Crystal	Symmetry	System	Method	Remark	Result
reaction 2 NiCp2(g) + SiH4(g) → Ni2Si(s) + 4 CpH(g)	-	-	rev-vdW-DF2	this method missed its lab check, putting depositions too far uphill	electronic reaction energy -3.65 eV; reaction free energy with each gas at 1 bar (200 °C) -4.15 eV; reaction free energy with each gas at 1 bar (300 °C) -4.30 eV; reaction free energy with each gas at 1 bar (400 °C) -4.44 eV
wurtzite Al0.67Sc0.33N with Mg on 6.25% of the cation sites and compensating vacancies on 2.08% of the N sites	-	stress-free, one quasi-random Al29Sc16Mg3N47 cell	HSE06	not checked against measurements	lattice constant a 3.291 Å; lattice constant c 4.983 Å
the reaction CH2CH* + O* → CH2C* + OH* on Ni(111)	-	-	rev-vdW-DF2	not checked against measurements	reaction energy (each species adsorbed separately) -0.12 eV
the gas-phase reaction HF + Si(OH)(OSiH3)3 → H2O + SiF(OSiH3)3	-	second reactant: a molecular model of a lone silanol; surface modeled: silica	PW6B95-D3(BJ)//ωB97X-D3(BJ)	not checked against measurements	reaction enthalpy at 298 K -41.1 kJ/mol
intermediate of the gas-phase reaction Al(CH3CH(CH3)O)(CH3)2 + cyclo[OSiH2OSiH2OSiH2OSiH2] → Al(OSiH2OSiH2OSiH2OSiH2OCH(CH3)2)(CH3)2	-	singlet, with both the old and the new bonds; second reactant: a molecular model of a siloxane ring of four Si; surface modeled: silica	ωB97X-D3(BJ)	-	Si-O distance (bond that the reaction forms) 1.91 Å; Si-O Mayer bond order (bond that the reaction forms) 0.56
wurtzite AlN with Mg and Zr substituting for 12.5% and 12.5% of all cations, respectively, and occupying entire [0001] cation columns	-	Al36Mg6Zr6N48 supercell, cell shape and volume relaxed to zero stress	r2SCAN+rVV10	-	longitudinal sound speed along c at open circuit 9.51 km/s
amorphous InGaZnO_x (In/Ga/Zn molar ratio 2/1/1)	-	O atom (neighbours Ga at 1.88 Å (which has 5 O), Zn at 2.06 Å (4 O), Zn at 2.07 Å (4 O), In at 2.21 Å (6 O); H at 2.21 Å; 2.21 Å from the defect) at interstitial H (charge 0; as H on metal; nearest metals Zn at 1.8 Å, Zn at 1.9 Å, In at 2.0 Å, Zn at 2.4 Å and Ga at 3.2 Å)	LAK on r2SCAN geometries	a learned potential made the glass; this form is never the stable one in HSE06	net s spin on the atom (in its PAW sphere) 0.006 electrons; net p spin on the atom (in its PAW sphere) 0.099 electrons
gaseous Mg(NEtMe)(OH)	-	name: (ethylmethylamido)(hydroxo)magnesium	ωB97X-D3(BJ)	-	Mg-N distance 1.898 Å; Mg-O distance 1.767 Å; N-Mg-O angle 177 degrees
TaN	P-6m2	free-standing 0.87 nm diameter [0001] nanowire, 16 atoms per repeat, as Ta8N8	PBEsol on rescaled r2SCAN geometries	this method missed its lab check on elements' work functions	work function 4.44 eV
adsorbed AlH2F on Ir(111)	-	-	optB88-vdW//rev-vdW-DF2	the same calculation in rev-vdW-DF2 missed its lab check on binding energies; a bond is so stretched that an adsorbate may be little more than its pieces	harmonic free energy of adsorption at 10 Pa (200 °C) -2.58 eV; harmonic free energy of adsorption at 10 Pa (300 °C) -2.33 eV; harmonic free energy of adsorption at 10 Pa (400 °C) -2.08 eV
post-reaction complex of the abstraction MoF6 + H → MoF5 + HF in the gas phase	-	total electron spin 1/2	ωB97X-D3(BJ)	-	entropy at 298 K and 1 bar relative to the separated reactants -53.9 J/(mol K); total Hirshfeld charge on the first reactant's atoms -0.26 e; net spin population on the first reactant's atoms 1.00
ScIrGe	Pnma, orthorhombic	after r2SCAN structural relaxation, unit cell with b < a < c	LAK	-	mean Fermi velocity 3.04 ×10⁵ m/s